We ran DFT-PBEsol on tetragonal ordered Cs$_{0.5}$K$_{0.5}$InPb (space group No. 99) (+1.12% shear strain between [100] and [001]) and found that its energy relative to the unstrained cell is 0.080 meV/atom and its shear stress is 0.062 GPa.

We ran PET-MAD-S 1.6 (machine-learned potential) on ilmenite SnZnO$_{3}$ (+3.6% uniaxial strain along [0001]) and found that its energy relative to the unstrained cell is 8.193 meV/atom and its uniaxial stress, positive in tension is 6.436 GPa.

We ran DFT-PBEsol on rhombohedral Hf$_{3}$Ge$_{3}$N$_{8}$ (space group No. 166) (+3% biaxial strain in the (11-20) plane, other dimensions held) and found that its energy relative to the unstrained cell is 30.54 meV/atom and its mean in-plane stress, positive in tension is 13.08 GPa.

When GeSi3 (space group R-3) (+1% uniaxial strain along [0001]) is calculated with Tersoff (force field), the energy relative to the unstrained cell is 0.661 meV/atom and the uniaxial stress, positive in tension is 1.118 GPa.

When Ge3Si6C (space group Cm) (+1.5% uniaxial strain along [001]) is calculated with DFT (r2SCAN), the energy relative to the unstrained cell is 2.716 meV/atom and the uniaxial stress, positive in tension is 3.078 GPa.

We ran rigid-ion Morse (force field) on orthorhombic ScGdO$_{3}$ (space group No. 62) (-3% uniaxial strain along [001], other dimensions held) and found that its energy relative to the unstrained cell is 9.471 meV/atom and its uniaxial stress, positive in tension is -8.076 GPa.

When MgZn2S3 (space group I-4m2) (+0.75% shear strain between [001] and [110]) is calculated with vdW-DF-cx, the energy relative to the unstrained cell is 0.111 meV/atom and the shear stress is 0.240 GPa.

We ran DFT (r2SCAN) on B6P2AsSb3 (space group P3m1) (-2.4% biaxial strain in the (10-10) plane, other dimensions held) and found that its energy relative to the unstrained cell is 19.74 meV/atom and its mean in-plane stress, positive in tension is -9.098 GPa.

When chalcopyrite CuBSe$_{2}$ (-4.5% uniaxial strain along [001], other dimensions held) is calculated with PET-OMAD-S+D3(BJ) (machine-learned potential), the energy relative to the unstrained cell is 14.35 meV/atom and the uniaxial stress, positive in tension is -6.535 GPa.

When tetragonal Al$_{2}$InP$_{3}$ (space group No. 119) (+3% uniaxial strain along [001]) is calculated with DFT (r2SCAN), the energy relative to the unstrained cell is 5.089 meV/atom and the uniaxial stress, positive in tension is 2.560 GPa.

When anti-CdI2-type Ti$_{2}$O (-2% uniaxial strain along [1-100]) is calculated with SevenNet-l3i5 (machine-learned potential), the energy relative to the unstrained cell is 4.185 meV/atom and the uniaxial stress, positive in tension is -5.380 GPa.

When orthorhombic CdSr$_{2}$AsSb (space group No. 36) (+1% biaxial strain in the (010) plane) is calculated with DFT-PBEsol, the energy relative to the unstrained cell is 1.509 meV/atom and the mean in-plane stress, positive in tension is 0.789 GPa.